free-standing HfO2 slab (parent phase: monoclinic P21/c, orientation: (100), cation layers: 6), 27 Å² surface cell, 4 H2O added to each of the top and bottom faces
functional: r2SCAN+rVV10
remark: not checked against measurements; some molecules are loosely bound and turn easily; sensitive to the arrangement of H
unsigned vacuum potential jump ΔV_vac between opposite faces: 0.01 eV
IP − IP_bare (each from the bulk valence band edge and averaged over both faces): -0.21 eV